Compound; Case; Method; Length of the new As-In bond in the product [Å]; Length of the new H-P bond in the product [Å]
clean InP(111)A-2×2; "reaction AsH2C(CH3)3(g) → AsHC(CH3)3* + H* (dissociative adsorption; AsHC(CH3)3 goes to the In atom and H to the P atom) at two bonded surface atoms (bare In and bare P), 1.80 nm² cell"; r2SCAN+rVV10; 2.63; 1.42